Q: What does DFT-PBEsol give for the band of the Si-O stretch of OH bonded to Si (mixed with the bend of OH bonded to Si; motion of the slab's own bonds; the 3rd highest in wavenumber of 3 such; one mode per cell) at the reacting site after the step O-H* + SiPh(OMe)3 → O-SiPh(OMe)2* + MeOH on hydroxylated α-cristobalite SiO₂(101) (single silanols, 4.9 OH/nm²) (1.6 nm² surface cell) (remark: another conformer than in r2SCAN+rVV10; the product may have lower forms)?
A: The average interatomic distance in the bonds that stretch is 1.638 Å.